{"compound": "HfPSe", "space_group": "Immm", "method": "HISS", "volume [Å³/atom]": 19}
{"compound": "Al2In2LaY", "space_group": "P-3m1", "method": "PBEsol", "remark": "without LO-TO splitting", "highest zone-center phonon frequency [cm-1]": 283}
{"compound": "AuH5Rb2", "space_group": "I4mm", "system": "(001)-plane biaxial strain: +3.6%, cell clamped out of plane", "method": "PBEsol", "energy relative to the unstrained cell [meV/atom]": 4.346, "mean in-plane stress, positive in tension [GPa]": 0.932}
{"compound": "Rb3HCl2", "space_group": "P-3m1", "method": "RPA@r²SCAN", "formation energy [eV/atom]": -1.6}